Simulation summary

At the PET-OMAD-S (machine-learned potential) level, Mo5 N3 Nb1 [P3m1] shows a bulk modulus K of 292 GPa. At the MACE-MPA-0 (machine-learned potential) level, Ag1 Co3 Ni2 Ta2 [Cmmm] shows a bulk modulus K of 218 GPa. At the DFT-PBEsol level, Nb2Co3NiSi4 [P-4m2] shows a bulk modulus K of 216 GPa. At the SevenNet-0 (machine-learned potential) level, Co1 Fe6 Pt2 Ru1 [P4mm] shows a bulk modulus K of 181 GPa. At the DFT-r2SCAN level, Mg5NiIn [P4/mmm] shows a bulk modulus K of 53 GPa. According to r²SCAN+rVV10, C24H10F24N10Co2 [P-1] has a bulk modulus K of 12 GPa. At the SevenNet-l3i5 (machine-learned potential) level, As3 Cs1 Hg2 Mg2 [Pmmm] shows a bulk modulus K of 23 GPa. According to SevenNet-l3i5 (machine-learned potential), K2 Mg1 S4 Sn1 [P-42m] has a bulk modulus K of 25 GPa. According to PET-OMat-S (machine-learned potential), Al2 Mn1 [P4/mmm] has a bulk modulus K of 95 GPa. At the DFT-HSE06 level, Pd6AuCu [P4/mmm] shows a bulk modulus K of 166 GPa. According to DFT-HSE06, TiAgAl [P63/mmc] has a bulk modulus K of 120 GPa. At the MACE-MPA-0 (machine-learned potential) level, RuSn2 [P4/mmm] shows a bulk modulus K of 93 GPa.